Computed values

Te:Hf0.5Zr0.5O2 in the antipolar Pbca phase, 3.12 cation% Te, stress-free, one quasi-random Zr16Hf15TeO64 cell by LDA (remark: not checked against measurements) -> energy referenced to the polar Pca21 structure -12.5 meV per formula unit
aluminum–germanium co-doped tetragonal ZrO2 (P42/nmc), on 6.25% and 3.12% of cation sites respectively, with 1.56% of O sites vacant as compensation, stress-free, one quasi-random Zr29Al2GeO63 cell by r2SCAN (remark: the same calculation in r2SCAN+rVV10 missed its lab check; the polar phase is strongly distorted) -> energy referenced to the polar Pca21 structure -22.0 meV per formula unit
orthorhombic antipolar ZrO2 (space group No. 61, Pbca) containing aluminum on 18.8% of its cation sites and charge-balancing oxygen vacancies on 4.69% of its O sites, stress-free, one quasi-random Zr26Al6O61 cell by r2SCAN+rVV10 (remark: not checked against measurements; the polar phase is strongly distorted) -> energy referenced to the polar Pca21 structure -12.2 meV per formula unit
Zn:HfO2 in the non-polar Pbcn phase, with Zn on 9.38% of cation sites and compensating V_O on 4.69% of O sites, stress-free, one quasi-random Hf29Zn3O61 cell by PBEsol (remark: not checked against measurements) -> energy referenced to the polar Pca21 structure 111.7 meV per formula unit
orthorhombic antipolar ZrO2 (space group No. 61, Pbca) containing bismuth on 12.5% of its cation sites and charge-balancing oxygen vacancies on 3.12% of its O sites, stress-free, one quasi-random Zr28Bi4O62 cell by r2SCAN+rVV10 (remark: not checked against measurements) -> energy referenced to the polar Pca21 structure 1.4 meV per formula unit
m-phase HfO2 (P21/c) containing indium at 3.12% and niobium at 3.12% of all cations, stress-free, one quasi-random Hf30InNbO64 cell by r2SCAN (remark: not checked against measurements) -> energy referenced to the polar Pca21 structure -58.3 meV per formula unit
m-phase Hf0.5Zr0.5O2 (P21/c) containing yttrium at 6.25% and tantalum at 6.25% of all cations, stress-free, one quasi-random Hf14Zr14Y2Ta2O64 cell by r2SCAN (remark: not checked against measurements) -> energy referenced to the polar Pca21 structure -49.0 meV per formula unit
m-phase HfO2 (P21/c) containing lutetium at 6.25% and niobium at 6.25% of all cations, stress-free, one quasi-random Hf28Lu2Nb2O64 cell by LDA (remark: not checked against measurements) -> energy referenced to the polar Pca21 structure -45.2 meV per formula unit